Sn3PbSe4 (space group Pm-3m) | PBEsol | mixing energy relative to PbSe and SnSe in the Fm$\bar{3}$m structure: 5.523 meV/atom